First-principles data

Fe₂SeS₂ (space group C2/m, no. 12) was studied in r2SCAN+rVV10, where its atomic volume equals 19.2 Å^3/atom.
Within r2SCAN+rVV10, MgZr₂SnO₆ (space group P-1, no. 2) is found to have an atomic volume of 12.7 Å^3/atom.
Ta₃Fe₂Si (space group C2/m, no. 12) was studied in r²SCAN, where its atomic volume equals 14.5 Å^3/atom.
CrNi₂Ga₂ (space group P4/nmm, no. 129) was studied in r²SCAN, where its atomic volume equals 12.2 Å^3/atom.
Ba2SrAl2N4 (space group Pnna) was studied in r²SCAN, where its atomic volume equals 17.0 Å^3/atom.
TiIrO₄ (space group Pc, no. 7) was studied in r²SCAN, where its atomic volume equals 10.6 Å^3/atom.
Within r²SCAN, Hf3TiC4 (space group Pm-3m) is found to have an atomic volume of 12.0 Å^3/atom.
ScRuMoO₆ (space group P2₁/c, no. 14) was studied in r²SCAN, where its atomic volume equals 11.0 Å^3/atom.